1. orthorhombic Li2ZnTiO4 [Pmn2_1]: r²SCAN+U calculated band gap 4.78 eV
2. orthorhombic Li2BeSe2 [Ibam]: DD-RSH-CAM with spin-orbit coupling calculated band gap 4.60 eV
3. monoclinic Ni2OsIr2 [C2/m]: r2SCAN magnetic moment 0.00 μB/atom
4. orthorhombic Zr3CuO(001) [Cmcm]: r2SCAN surface energy 1.93 J/m2